Computed values

| crystal | symmetry | system | theory | remark | result |
|---|---|---|---|---|---|
| 4H-SiC | P63mc | interstitial Rh, 4H polytype, charge 0, spin 1/2, about C1 symmetry, nucleus: C with 4 Si at 1.86 to 1.89 Å, 2.74 Å from the atom with the most spin | r²SCAN on HSE06 geometries | in a test radical the isotropic part was over 25% off the all-electron value | A_iso(¹³C) 17.8 MHz; dipolar part of the ¹³C hyperfine interaction, (A∥ − A_iso)/2 2.75 MHz |
| C | Fd-3m | B on C's site next to Mg on C's site, charge 0, spin 1/2, about Cs symmetry, nucleus: C with 4 C at 1.50 to 1.56 Å, 1.5 Å from the atom with the most spin, mean of 2 alike | HSE06 | - | A_iso(¹³C) -15.0 MHz; dipolar part of the ¹³C hyperfine interaction, (A∥ − A_iso)/2 2.34 MHz; Voronoi spin population of the atom 0.006 electrons; s-orbital spin population in the atom's PAW sphere -0.002 electrons; net p-electron spin within the atom's projector augmented-wave sphere -0.002 electrons |